DFT results

## gaseous WH6⁻, doublet, anion of: tungsten hexahydride
ωB97X-D3(BJ) results
center-to-ligand d_min(W–H): 1.737 Å
longest W–H distance from the central atom to a ligand: 1.783 Å
smallest angle subtended at tungsten by two bonded hydrogen atoms: 67 degrees
maximum H–W–H valence angle: 150 degrees